Computed values

Compound & Symmetry & Case & Method & Remark & Specific surface energy [J m-2] \\
\hline
MoAl$_5$ & P6$_3$22 & (10$\bar{1}$0) face, thickness t = 4.3 Å & r2SCAN+rVV10 & doubtful: it includes the strain energy of another functional's geometry & 2.15 \\